Computed values

- interstitial fluorine in amorphous indium gallium zinc oxide (In:Ga:Zn = 1:3:6), mean value over the sites: HISS (remark: a learned potential made the glass; not checked against measurements; a lower hop is often missed; one hop doesn't show how mobile it is) minimum hopping barrier Eb of F in charge state -1 0.90 eV
- (111) rs-SrO/rs-BaO SL, (m, n) = (3, 1) cation layers, stress σ = 0, space group R-3m: HSE06 on r2SCAN+rVV10 geometries (remark: not checked against measurements) calculated VBM–CBM gap 4.22 eV